Computed values

r²SCAN predicts that TlCo6La12 (space group Im-3) has a density of 6.97 g/cm³, an energy above competing phases of 54 meV/atom, a cohesive energy of 4.16 eV/atom and a states at Fermi level of 0.83 per eV per atom.